Calculated properties

Within HSE06+D3, (NH4)2ThW6(S2)6(S6)S2Br14 (R-3, no. 148) is found to have a V/N of 23.0 Å³ per atom.